compound & case & theory & remark & substitutional energy [eV] \\
\hline
Ni3Ti-type TiPd3 & Na substitutional on Ti (site 2 of 2), 1 out of 12 & r²SCAN+SOC & doubtful: it includes the strain energy of another functional's geometry & 1.40 \\